Calculated properties

At the r2SCAN meta-GGA level, Ag8MgSn2(110) (C2/m, #12) (11.8 Å slab) shows a workfunction of 4.23 eV. At the HSE06 hybrid DFT level, La3Ni2Si3(001) (Cmcm, #63) (7.6 Å slab) shows an electronic DOS in a window of about ±0.2 eV centered on the Fermi energy of 1.002 states/eV per atom. At the r2SCAN meta-GGA level, a (11-20)-oriented film of PtTeY2 (thickness t ≈ 12 Å (ordered-cell indices), Pd substitution at the outermost Pt sites) (remark: doubtful: the average over energy may be far from the value at the Fermi level itself, and can even change the other way) shows an electronic DOS in a window of about ±0.2 eV centered on the Fermi energy of 0.337 states/eV per atom. At the HSE06 hybrid DFT level, a nickel-for-iron substitution (Ni_Fe) in Fe2GaO9Sr3 (P-3m1, #164) (on 1 of 6 sublattice sites) shows an electronic DOS in a window of about ±0.4 eV centered on the Fermi energy of 0.081 states/eV per atom, a degree of spin polarisation around E_F of 87.58 %, a net spin magnetisation per cell of 17 μ_B and a maximum local spin moment of 3.223 μ_B. According to DFT (PBEsol), MgS2Te2Zn3 (Pm, #6) has a ΔE_f of -0.64 eV/atom. According to DFT (PBEsol), BaPRu (P4/nmm, #129) has an electronic DOS in a window of about ±0.4 eV centered on the Fermi energy of 0.636 states/eV per atom, a modulus of rigidity (Hill average) of 21.56 GPa, a VRH Young's modulus of 54.19 GPa, an elastic stiffness c11 of 130.9 GPa, an elastic stiffness c12 of 36.42 GPa and an elastic stiffness c13 of 12.52 GPa. At the r2SCAN meta-GGA level, Ba2SrAu3O6 (C2/m) shows an atomic volume of 22.1 Å3/atom. According to r2SCAN meta-GGA, a rubidium-for-barium substitution (Rb_Ba) in Ba2GaGePt6 (R-3m, #166) (on 1 of 6 sublattice sites) has an electronic DOS in a window of about ±0.4 eV centered on the Fermi energy of 0.346 states/eV per atom. At the r2SCAN meta-GGA level, Be substituting for Mg (next to 4 Se) in Mg2Zn3SSe4 (Imm2) (1 in 10) shows a substitutional energy of 1.21 eV. According to rev-vdW-DF2, a strontium-for-calcium substitution (Sr_Ca) in Ca2PtRh3 (R-3m, #166) (on 1 of 8 sublattice sites) (remark: doubtful: it includes the strain energy of another functional's geometry) has a substitutional energy of 0.48 eV. At the r2SCAN+SOC level, neutral antisite aluminum on the magnesium sublattice (Al_Mg) in AlCuMg3PdY3 (P3, #143) (27 atoms/cell) shows an electronic DOS in a window of about ±0.4 eV centered on the Fermi energy of 0.655 states/eV per atom. At the rev-vdW-DF2 level, InMgNi(010) (Pnma, #62) (10.7 Å slab) shows a workfunction of 4.12 eV. According to DFT-LDA, a tantalum-for-hafnium substitution (Ta_Hf) in F6HfMn (Fm-3m, #225) (on 1 of 4 sublattice sites) (remark: doubtful) has a net spin magnetisation per cell of 19 μ_B and a maximum local spin moment of 4.449 μ_B. According to r2SCAN meta-GGA, a gallium-for-indium substitution (Ga_In) in In2Pt9Zn (P4/mmm, #123) (on 1 of 4 sublattice sites) has a substitutional energy of -0.01 eV. At the HSE12s level, a neutral zirconium interstitial (Zr_i) in GaN2SnZr4 (P-6m2, #187) (32 atoms/cell) shows an electronic DOS in a window of about ±0.4 eV centered on the Fermi energy of 0.395 states/eV per atom. At the WC level, CuRh2W(100) (I4/mmm, #139) (7.7 Å slab) (remark: doubtful: it includes the strain energy of another functional's geometry) shows a surface energy per unit area of 3.05 J/m^2. According to HSE06 hybrid DFT, the (100) surface of Ta2Pd (Fmmm) (12.7 Å film) has a workfunction of 3.88 eV. At the r2SCAN meta-GGA level, BeHg3S4 (P-43m, #215) shows a harmonic average of the effective mass of holes over crystal directions of 0.885 m_e, a modulus of rigidity (Hill average) of 22.56 GPa, a VRH Young's modulus of 60.83 GPa, an elastic stiffness c11 of 85.31 GPa, an elastic stiffness c12 of 57.51 GPa and an elastic stiffness c44 of 31.22 GPa. According to HSE06+D3(BJ), a neutral niobium vacancy (V_Nb) (4-fold site) in Nb2S7TeW2 (P1, #1) (24 atoms/cell) has an electronic DOS in a window of about ±0.4 eV centered on the Fermi energy of 0.270 states/eV per atom. At the rVV10 level, a neutral In-on-Ga antisite (site 4 of 7) in InGa7TeSe7 (P3m1) (48-atom cell) shows a calculated HOMO-LUMO gap of 0.063 eV. At the r2SCAN meta-GGA level, Cd4OS3 (Pmn2_1, #31) shows an atomic volume of 22.9 Å3/atom. According to DFT (PBEsol), a neutral Zn-on-Ag antisite in Au4AgZn2Al (R-3m) (32-atom cell) has an electronic DOS in a window of about ±0.4 eV centered on the Fermi energy of 0.264 states/eV per atom. At the r2SCAN+D3(BJ)-ATM level, Hf2Se10Ti2V (C2/m, #12) shows a net spin moment of 0.09 μB/atom. According to r2SCAN meta-GGA, a neutral Zr interstitial in Zr2Ir3PtSi4 (P-4m2) (30-atom cell, from the pure elements) has a ΔE_f of 4.59 eV.